When trigonal Cd₅ZnSSe₅ (P3m1) (-3% biaxial strain in the (0001) plane) is calculated with DFT-HSE06, the theoretical electronic band gap is 1.45 eV.